Computed values

Calculations on MnFe5Ni6 (No. 65) with r²SCAN + SOC yield a m_L(Mn) with spins along the c direction of 0.012 μB and a m_L(Mn) with spins along the a direction of 0.013 μB.
Calculations on the 197Au Mössbauer spectrum of ScAuIn2 (I4/mmm) with r2SCAN yield a quadrupole splitting (QS) at the Au site of -0.40 mm/s, an electric field gradient V_zz at Au of -3.78 ×10²¹ V/m² and an asymmetry parameter η of the Au EFG tensor of 0.00.